Simulation summary

Calculations on AlSb (space group F-43m) doped with Si to 1.1×10²¹ cm⁻³ (6.25% substitution of Sb) (periodic doping, neutral charge state, lattice vectors held at pristine r2SCAN+rVV10 values, SOC off) with HSE06 on r2SCAN geometries (remark: not checked against measurements) yield a number of free holes contributed by each dopant atom of 1 and a calculated energy gap of the pure host crystal of 1.738 eV.

With LAK on r2SCAN geometries, we obtain for SiC (polytype 3C, space group F-43m, dopant Be, Si-site dopant occupancy 3.12%, concentration 1.5×10²¹ cm⁻³) (neutral dopant in a 3m configuration, repeated periodically, cell clamped at the dopant-free r2SCAN lattice, SO coupling ignored) (remark: not checked against measurements; another form is close in energy, and other methods may prefer it; one dopant per cell can't show mixed charge states) a number of free holes contributed by each dopant atom of 1.

Calculations on InSb (F-43m) with Be on 3.12% of the In sites (4.5×10²⁰ cm⁻³) (periodic array of neutral dopants, at the undoped r2SCAN+rVV10 lattice, no spin-orbit coupling) with TASK on r2SCAN geometries (remark: not checked against measurements) yield a number of free holes contributed by each dopant atom of 1.

Calculations on F-43m GaP containing 7.7×10²⁰ cm⁻³ of Si_P defects (3.12% of P sites) (neutral dopants arranged periodically, fixed undoped r2SCAN cell, without spin-orbit interaction) with r²SCAN (remark: not checked against measurements) yield a number of free holes contributed by each dopant atom of 1.